DFT results

formula	space group	system	functional	remark	result
rutile tin(IV) oxide	-	substitutional S impurity at the O site (S$_\text{O}$), spin magnetic moments of 0 and 1 μB in charge states +2 and +1, respectively, metastable in charge state +2	HISS	one charge is never the lowest (negative U); a lower electronic state was found; one vibration describes it poorly; such values missed their lab check	Huang–Rhys factor S for relaxation in charge state +2 from the geometry of charge state +1 42; accepting-mode phonon energy ħΩ for charge state +2, along the +2/+1 configuration coordinate 65 meV; accepting-mode phonon energy ħΩ for charge state +1, along the +2/+1 configuration coordinate 32 meV
α-PbO2-type TiO2 with 1 Y for Ti and 1 P for Ti in 16 formula units	-	lowest arrangement found, stress-free	HSE06 on r2SCAN+rVV10 geometries	the same calculation in r2SCAN+rVV10 missed its lab check; the rutile cell can't hold a distortion that may lower it; the α-PbO2-type cell is partly reconstructed; these methods wrongly put other TiO2 phases below rutile; the α-PbO2-type cell's phonons weren't tested	ΔE vs. rutile -26.8 meV per formula unit
alpha-quartz germanium(IV) oxide	P3$_1$21, #152	defect pair of a substitutional Al impurity at the Ge site and a substitutional F impurity at the O site (Al$_\text{Ge}$–F$_\text{O}$), charge -1, spin 1/2, about C1 symmetry, nucleus: O with 2 Ge at 1.73 to 1.79 Å, 1.79 Å from the atom with the most spin, the higher in isotropic coupling's size of 2 such	HSE06	this charge is never the stable one	¹⁷O hyperfine coupling (A$_{xx}$ + A$_{yy}$ + A$_{zz}$)/3 -100 MHz; ¹⁷O anisotropic HFCC A$_{aniso}$ (A∥ = A$_{iso}$ + 2A_aniso) -22.5 MHz; ¹⁷O quadrupolar coupling constant C$_Q$ -6.62 MHz; asymmetry parameter of the electric-field-gradient (EFG) tensor 0.80; net unpaired spin inside the atomic Voronoi polyhedron 0.136 electrons; site-projected net spin of s character (PAW sphere) 0.012 electrons
reaction Si2H6* → 2 SiH3* on Ni-terminated δ-Ni2Si(100) (axes b < a < c) precovered with 2.9 PF3 per nm²	-	surface cell area 1.05 nm²	harmonic transition-state theory on optB88-vdW//rev-vdW-DF2	the same calculation in rev-vdW-DF2 missed its lab check on clean surfaces' barriers; the layer rearranges into a higher form than its reference, and a lower one may exist; the barrier may be too high, as the path starts above the reactants' lowest state; the saddle has no imaginary mode on a rigid slab; the barrier may be too low, as DFT didn't follow the whole path; an earlier saddle may be higher	base-10 logarithm of the per-site reverse rate constant in s⁻¹ at 300 °C and unit coverages 1.6